{"compound": "Au5Sb2Sn2", "space_group": "#12", "system": "point defect Sn_Sb⁰, 27-atom simulation cell, with respect to the elemental phases", "method": "PET-MAD-S 1.6 (machine-learned potential)", "formation energy [eV]": -0.32}
{"compound": "BiGaSnTe", "space_group": "R3m", "system": "neutral Ga-on-Bi antisite, 28-atom cell, from the pure elements", "method": "r²SCAN+rVV10", "remark": "doubtful: it includes the strain energy of another functional's geometry", "formation energy [eV]": 0.64}
{"compound": "AuPS2", "system": "point defect S_P⁰ in a sheet, 32-atom simulation cell, with respect to the elemental phases", "method": "DFT (r2SCAN)", "formation energy [eV]": 2.21}
{"compound": "Na2O6SiTe", "space_group": "#146", "system": "point defect Si_Te⁰, 40-atom simulation cell, with respect to the elemental phases", "method": "DFT (r2SCAN)", "formation energy [eV]": -1.23}
{"compound": "Ag5Cl5Hg4P8", "space_group": "#12", "system": "point defect v_Ag⁰ (3-fold site), 44-atom simulation cell, with respect to the elemental phases", "method": "r²SCAN+D3(BJ)", "remark": "doubtful: it includes the strain energy of another functional's geometry", "formation energy [eV]": 1.43}
{"compound": "AlIn5P6", "space_group": "#25", "system": "point defect Al_In⁰ (site 3 of 3), 24-atom simulation cell, with respect to the elemental phases", "method": "DFT-LDA", "remark": "doubtful: it includes the strain energy of another functional's geometry", "formation energy [eV]": -0.49}
{"compound": "Al4CuLa2Pd3", "space_group": "#115", "system": "point defect Cu_Pd⁰ (5-fold site), 30-atom simulation cell, with respect to the elemental phases", "method": "rev-vdW-DF2", "remark": "doubtful: it includes the strain energy of another functional's geometry", "formation energy [eV]": 1.19}
{"compound": "AlCuMg3PdY3", "space_group": "#143", "system": "point defect Al_Mg⁰, 27-atom simulation cell, with respect to the elemental phases", "method": "hybrid DFT (HSE06)", "remark": "doubtful: it includes the strain energy of another functional's geometry", "formation energy [eV]": -0.74}
{"compound": "CdMg3O6Sn2", "space_group": "#6", "system": "point defect v_O⁰ (site 4 of 6), 24-atom simulation cell, with respect to the elemental phases", "method": "rVV10", "formation energy [eV]": 5.07}
{"compound": "L12 Ir3Sc", "space_group": "#221", "system": "point defect v_Sc⁰, Sc-rich environment, 32 atoms per supercell", "method": "r²SCAN+SOC", "remark": "doubtful: it includes the strain energy of another functional's geometry", "formation energy [eV]": 4.84}
{"compound": "Ca2Nb3O8", "space_group": "#12", "system": "point defect v_Nb⁰ (site 2 of 2), 26-atom simulation cell, with respect to the elemental phases", "method": "DFT-LDA", "remark": "doubtful: it includes the strain energy of another functional's geometry", "formation energy [eV]": 1.42}
{"compound": "Ni2Se4Zn", "space_group": "#141", "system": "point defect Zn_Ni⁰, 28-atom simulation cell, with respect to the elemental phases", "method": "DFT (PBEsol)", "formation energy [eV]": 0.02}
{"compound": "LuO6ScY2", "space_group": "#187", "system": "point defect v_O⁰ (next to 3 Sc), 30-atom simulation cell, with respect to the elemental phases", "method": "hybrid DFT (HSE06)", "remark": "doubtful: it includes the strain energy of another functional's geometry", "formation energy [eV]": 6.32}
{"compound": "NaO6RbTa2", "space_group": "#123", "system": "point defect v_O⁰ (2-fold site), 30-atom simulation cell, with respect to the elemental phases", "method": "BLYP", "remark": "doubtful: it includes the strain energy of another functional's geometry", "formation energy [eV]": 5.91}
{"compound": "ScZr4Ni5Sn5", "space_group": "R3m", "system": "neutral Zr-on-Sn antisite (site 3 of 5), 45-atom cell, from the pure elements", "method": "DFT (r2SCAN)", "formation energy [eV]": 3.02}
{"compound": "AuCrSe4", "space_group": "#10", "system": "point defect v_Se⁰ (next to 2 Cr and 1 Se), 24-atom simulation cell, with respect to the elemental phases", "method": "DFT (PBEsol)", "formation energy [eV]": 1.32}
{"compound": "Au3InSc4", "space_group": "#166", "system": "point defect v_Au⁰ (14-fold site), 32-atom simulation cell, with respect to the elemental phases", "method": "DFT (PBEsol)", "formation energy [eV]": 2.32}
{"compound": "PtRu2Ta", "space_group": "#123", "system": "point defect v_Ta⁰, 32-atom simulation cell, with respect to the elemental phases", "method": "PET-OMat-S (machine-learned potential)", "formation energy [eV]": 4.58}
{"compound": "LaPt4Zn6", "space_group": "#187", "system": "point defect v_Pt⁰ (10-fold site), 33-atom simulation cell, with respect to the elemental phases", "method": "r²SCAN+SOC", "remark": "doubtful: it includes the strain energy of another functional's geometry", "formation energy [eV]": 2.03}
{"compound": "BaMgO6SrTa", "space_group": "#216", "system": "point defect Mg_Sr⁰, 40-atom simulation cell, with respect to the elemental phases", "method": "DFT (PBEsol)", "formation energy [eV]": 2.52}
{"compound": "As5Ga4In", "space_group": "#119", "system": "point defect v_As⁰ (site 2 of 3), 30-atom simulation cell, with respect to the elemental phases", "method": "r²SCAN+D3(BJ)-ATM", "remark": "doubtful: it includes the strain energy of another functional's geometry", "formation energy [eV]": 3.73}
{"compound": "Au3GeSr", "space_group": "#12", "system": "point defect Au_Ge⁰, 30-atom simulation cell, with respect to the elemental phases", "method": "DFT (PBEsol)", "formation energy [eV]": 0.61}
{"compound": "Cu2GeS2Te2Zn", "space_group": "#42", "system": "point defect Zn_Ge⁰, 32-atom simulation cell, with respect to the elemental phases", "method": "hybrid DFT (HSE06)", "remark": "doubtful: it includes the strain energy of another functional's geometry", "formation energy [eV]": -0.24}
{"compound": "CoPtSi", "space_group": "#216", "system": "point defect v_Co⁰, 24-atom simulation cell, with respect to the elemental phases", "method": "LAK", "remark": "doubtful: it includes the strain energy of another functional's geometry", "formation energy [eV]": 0.51}
{"compound": "F6HHgLi2", "space_group": "#12", "system": "point defect v_Li⁰, 30-atom simulation cell, with respect to the elemental phases", "method": "DFT (PBEsol)", "formation energy [eV]": 6.04}
{"compound": "ScCr2Pd9", "space_group": "P4/mmm", "system": "neutral Pd-on-Sc antisite, 48-atom cell, from the pure elements", "method": "DFT (r2SCAN)", "remark": "not the ground state", "formation energy [eV]": 3.35}
{"compound": "InPY2", "space_group": "#166", "system": "point defect v_P⁰, 28-atom simulation cell, with respect to the elemental phases", "method": "hybrid DFT (HSE06)", "remark": "doubtful: it includes the strain energy of another functional's geometry", "formation energy [eV]": 4.07}
{"compound": "AsIn6P4Sb", "space_group": "#156", "system": "point defect v_In⁰ (site 1 of 6), 36-atom simulation cell, with respect to the elemental phases", "method": "DFT (r2SCAN)", "formation energy [eV]": 4.37}
{"compound": "Ga3Nb10Sn3", "space_group": "#1", "system": "point defect v_Nb⁰ (site 5 of 6), 32-atom simulation cell, with respect to the elemental phases", "method": "optB88-vdW", "remark": "doubtful: it includes the strain energy of another functional's geometry", "formation energy [eV]": 1.37}
{"compound": "Hg8STe7", "space_group": "#42", "system": "point defect O_i⁰, 32-atom simulation cell, with respect to the elemental phases", "method": "DFT (PBEsol)", "formation energy [eV]": -0.37}
{"compound": "Hg3MgSe2Te2", "space_group": "#25", "system": "point defect Te_Hg⁰ (next to 4 Se), 32-atom simulation cell, with respect to the elemental phases", "method": "PET-OMAD-S (machine-learned potential)", "formation energy [eV]": 1.38}
{"compound": "AgAu", "space_group": "#164", "system": "point defect v_Ag⁰, Au-rich environment, 36 atoms per supercell", "method": "r²SCAN+rVV10", "remark": "doubtful: it includes the strain energy of another functional's geometry", "formation energy [eV]": 0.87}